Computed values

- gaseous butanol (BuOH), O atom (bonded to H and C), isolated molecular species: r²SCAN+rVV10 d_O-H 0.96 angstrom, d_O-C 1.43 angstrom
- silanol-terminated SiO2 (α-cristobalite, (101) face) with 4.9 single ≡Si–OH sites per nm², surface O atom (bonded to H and Si, and to Hf of the adsorbate; level with the adsorbate-free surface's top heavy atom) beside the adsorbed product of the step O-Hf(OiPr)3* + H2O → O-Hf(OH)(OiPr)2* + iPrOH (earlier: Hf(OiPr)4 monomer binds at O-H and loses OiPr as iPrOH), adsorbed at a surface density of 0.61 × 10¹⁴ per cm²: r²SCAN+rVV10 (remark: the product may have lower forms) d_O-H 0.97 angstrom, d_O-Si 1.66 angstrom, bond length between surface O and adsorbate Hf 2.41 angstrom
- hydroxylated α-Al2O3(0001), with 15.3 bridging OH per nm², surface O atom (bonded to H and Al, and to Al of the adsorbate; donating an H bond to O; 0.2 Å above the adsorbate-free surface's top heavy atom) beside the adsorbed product of the step O-AlEt2* + H2O → O-AlEt(OH)* + C2H6 (earlier: AlEt3 monomer binds at O-H and loses Et as C2H6), coverage 0.73 per nm²: r²SCAN+rVV10 (remark: the product may have lower forms) d_O-H 0.99 angstrom, d_O-Al 1.88 angstrom, bond length between surface O and adsorbate Al 1.87 angstrom, H···acceptor distance of the hydrogen bond donated to O 1.79 angstrom
- monoclinic HfO2(001) hydroxylated to 7.6 bridged OH groups/nm², surface O atom (bonded to H and 2 Hf, and to Mo of the adsorbate; 0.2 Å above the adsorbate-free surface's top heavy atom) beside the adsorbed product of the step O-H* + MoO2Cl2 → O-MoO2Cl* + HCl, adsorbed at a surface density of 0.95 × 10¹⁴ per cm²: r²SCAN+rVV10 (remark: the product may have lower forms) d_O-H 0.96 angstrom, O-Hf bond length (min) 2.18 angstrom, longest O–Hf bond length 2.39 angstrom, bond length between surface O and adsorbate Mo 2.23 angstrom
- Si0.5Ge0.5(100)-(2×1) with the dangling bond of every dimer atom saturated by one H, O atom (in C2H5O2; bonded to H and C) of reacted acetic acid (turned into C2H5O2 (with H from the slab, on Si)), adsorbed at a surface density of 0.82 × 10¹⁴ per cm²: r²SCAN+rVV10 (remark: one random arrangement of the alloy; other products may be lower) d_O-H 0.97 angstrom, d_O-C 1.41 angstrom, Δz above the uppermost heavy atom of the adsorbate-free surface 1.5 angstrom
- bare Cu(111), O atom (bonded to 2 H, and to Cu of the surface) of intact adsorbed H2O, coverage 1.14 per nm²: r²SCAN+rVV10 d_O-H 0.97 angstrom, bond length between adsorbate O and surface Cu 2.21 angstrom, Δz above the uppermost heavy atom of the adsorbate-free surface 2.3 angstrom
- bare β-Ga2O3 (010) surface, surface O atom (bonded to H and 2 Ga; 0.2 Å below the adsorbate-free surface's top heavy atom) beside reacted acetylacetone (enol) (split into C5H7O2 (on Ga) and H (on O)), adsorbed at a surface density of 0.73 × 10¹⁴ per cm²: r²SCAN+rVV10 (remark: the surface is metastable, as it has a lower form; other products may be lower) d_O-H 0.96 angstrom, d_O-Ga 1.93 angstrom
- adsorbate-free Co(0001), O atom (bonded to H and C; donating an H bond to O) of intact adsorbed acetylacetone (enol), adsorbed at a surface density of 1.19 × 10¹⁴ per cm²: r²SCAN+rVV10 d_O-H 0.97 angstrom, d_O-C 1.38 angstrom, H···acceptor distance of the hydrogen bond donated to O 2.04 angstrom, Δz above the uppermost heavy atom of the adsorbate-free surface 2.7 angstrom